{"formula": "monoclinic MgCdSSe", "sg": "Pm", "case": "Cl on the S site (next to 3 Cd and 1 Mg), 1 out of 8", "xc": "HSE06 hybrid DFT", "calculated widest gap near the Fermi level [eV]": 2.312, "calculated gap between filled and empty levels [eV]": 0.000}